First-principles data

According to r2SCAN+U+rVV10, Cs$_3$HgMn$_2$Cl$_9$ (R-3m) has an electron mass (in the ab plane) of 0.71 m_e and an electron mass (along c) of 0.74 m_e.

At the DFT-r2SCAN level, K$_2$Zn$_2$Be$_2$Si$_3$O$_{11}$ (Imma) shows an electron mass (along a) of 0.47 m_e, an electron mass (along b) of 0.56 m_e and an electron mass (along c) of 0.62 m_e.

According to r2SCAN+rVV10, RbAs4O6I (P6/mmm) has an electron mass (in the ab plane) of 0.43 m_e and an electron mass (along c) of 1.0 m_e.

According to r2SCAN+U+rVV10, RbNiCoCl$_6$ (P312) has an electron mass (in the ab plane) of 18 m_e and an electron mass (along c) of 22 m_e.

At the r2SCAN+rVV10 level, C$_9$H$_{10}$AgNO$_3$ (P2$_1$) shows an electron mass (at 22° from a) of 3.9 m_e, an electron mass (along b) of 4.7 m_e and an electron mass (at 11° from [101]) of 5.5 m_e.

According to r2SCAN+U+rVV10, TlMoBr$_5$ (P-1) has an electron mass (at 2° from b) of 0.37 m_e, an electron mass (at 19° from [10−1]) of 2.3 m_e and an electron mass (at 13° from [1−11]) of 4.3 m_e.

According to DFT-r2SCAN, Sr$_{11}$Ru$_4$O$_{24}$ (I4$_1$/a) has an electron mass (in the ab plane) of 17 m_e and an electron mass (along c) of 12 m_e.

At the r2SCAN+rVV10 level, C$_{10}$H$_{21}$ClN$_2$O (P2$_1$) shows an electron mass (along a) of 2.1 m_e and an electron mass (along b) of 49 m_e.

At the r2SCAN+rVV10 level, CsRbKSb (P-3m1) shows an electron mass (in the ab plane) of 0.21 m_e and an electron mass (along c) of 0.19 m_e.

According to r2SCAN+rVV10, KLiSeCl$_6$ (P312) has an electron mass (in the ab plane) of 3.7 m_e and an electron mass (along c) of 1.7 m_e.

At the DFT-r2SCAN level, CsLi2(OH)3 (P21/m) shows an electron mass (at 6° from [101]) of 0.48 m_e, an electron mass (along b) of 0.53 m_e and an electron mass (at 6° from [10−1]) of 0.56 m_e.

According to DFT-r2SCAN, MgCd$_2$F$_6$ (P4$_2$/mnm) has an electron mass (in the ab plane) of 0.52 m_e and an electron mass (along c) of 0.48 m_e.

According to r2SCAN+rVV10, C8H7N3O3S (P-1) has an electron mass (at 26° from [1−11]) of 3.0 m_e, an electron mass (at 19° from [011]) of 14 m_e and an electron mass (at 10° from [110]) of 15 m_e.

According to r2SCAN+U, SnVF$_4$ (Cmmm) has an electron mass (along c) of 0.38 m_e, an electron mass (along b) of 0.74 m_e and an electron mass (along a) of 7.5 m_e.

According to DFT-r2SCAN, Na$_2$Cu$_5$Si$_4$O$_{14}$ (P-1) has an electron mass (at 35° from the normal to the ab plane) of 5.1 m_e and an electron mass (at 25° from a) of 43 m_e.

According to DFT-r2SCAN, LaPtCrO$_6$ (P-31c) has an electron mass (in the ab plane) of 2.4 m_e and an electron mass (along c) of 40 m_e.

At the r2SCAN+rVV10 level, Rb$_2$NbBr$_5$Cl (I4mm) shows an electron mass (in the ab plane) of 2.0 m_e and an electron mass (along c) of 1.2 m_e.

According to r2SCAN+U, SrNi(PO4)2 (C2/m) has an electron mass (along b) of 1.2 m_e, an electron mass (at 3° from [10−1]) of 3.6 m_e and an electron mass (at 7° from [101]) of 16 m_e.

According to DFT-r2SCAN, La$_4$PrN$_5$ (Immm) has an electron mass (along a) of 0.22 m_e, an electron mass (along b) of 0.22 m_e and an electron mass (along c) of 0.23 m_e.

At the r2SCAN+rVV10 level, BaIn2Te2Se2 (Cccm) shows an electron mass (along a) of 0.27 m_e, an electron mass (along c) of 0.35 m_e and an electron mass (along b) of 0.89 m_e.

At the r2SCAN+U+rVV10 level, FrMnBr3 (P63/mmc) shows an electron mass (in the ab plane) of 1.4 m_e and an electron mass (along c) of 11 m_e.

According to r2SCAN+rVV10, CsCrNpS$_4$ (P-1) has an electron mass (at 16° from [110]) of 0.84 m_e, an electron mass (at 14° from [1−10]) of 1.0 m_e and an electron mass (at 5° from the normal to the ab plane) of 5.0 m_e.

According to r2SCAN+rVV10, KPtPS$_4$ (I4/mcm) has an electron mass (in the ab plane) of 0.92 m_e and an electron mass (along c) of 0.44 m_e.

At the r2SCAN+rVV10 level, C$_9$H$_8$MnO$_8$ (P-1) shows an electron mass (at 13° from [110]) of 8.1 m_e and an electron mass (at 22° from a) of 42 m_e.

At the DFT-r2SCAN level, BaGaSnH (P3m1) shows an electron mass (in the ab plane) of 0.036 m_e and an electron mass (along c) of 0.38 m_e.

According to r2SCAN+U, Mg$_{14}$TiVO$_{16}$ (P4/mmm) has an electron mass (in the ab plane) of 0.37 m_e and an electron mass (along c) of 0.38 m_e.

According to DFT-r2SCAN, TlAcF$_4$ (I4$_1$/amd) has an electron mass (in the ab plane) of 0.67 m_e and an electron mass (along c) of 1.0 m_e.

According to r2SCAN+rVV10, HfGeTe4 (Cmc21) has an electron mass (along a) of 0.33 m_e, an electron mass (along c) of 0.38 m_e and an electron mass (along b) of 0.55 m_e.

At the r2SCAN+rVV10 level, ScGaBr$_4$ (C2/m) shows an electron mass (along b) of 0.60 m_e.

At the DFT-r2SCAN level, Sr4Y3F17 (P1) shows an electron mass (at 17° from [111]) of 1.0 m_e, an electron mass (at 14° from [1−1−1]) of 1.1 m_e and an electron mass (at 8° from [01−1]) of 1.2 m_e.

According to r2SCAN+rVV10, C9H16O4 (C2/c) has an electron mass (along b) of 3.7 m_e and an electron mass (along c) of 8.3 m_e.

According to r2SCAN+rVV10, K$_2$IF (P4/nmm) has an electron mass (in the ab plane) of 0.38 m_e and an electron mass (along c) of 0.48 m_e.